DFT results

| Crystal | Case | Functional | Result |
|---|---|---|---|
| second activated complex formed as HF splits the aluminum–nitrogen bond of AlCl2(H2O)-NHAl(OH)2(H2O) (a cluster mimicking AlN) in aqueous solution | 3 further explicit waters, etchant at 1 mol/L, a path on which the metal first binds the new group; at this point: Al-N breaks | B3LYP-D4/C-PCM | Al–N(leaving group) distance 2.959 Å; modulus of the imaginary frequency ωi 104 cm-1 |
| the first transition state in the aqueous cleavage of the Al-N bond of Al(NH2)2(NH3)-NHAl(NH2)2(NH3) (a cluster model of AlN) by F⁻ | 3 further explicit waters, etchant at 1 mol/L, a path on which the metal first binds the new group; at this point: Al-F forms | B3LYP-D4/C-PCM | Al–N(leaving group) distance 1.901 Å; modulus of the imaginary frequency ωi 138 cm-1; forming Al–F bond distance 2.627 Å; angle of the bond being formed to the leaving-group bond 75 ° |
| the intermediate in the aqueous cleavage of the Al-N bond of Al(OH)2(H2O)-NH2 (a cluster model of AlN) by H3PO4 | 3 further explicit waters, etchant at 1 mol/L, a path on which the metal first binds the new group; at this point: with the bond whole and a new group other than water on the metal | B3LYP-D4/C-PCM | Al–N(leaving group) distance 2.020 Å |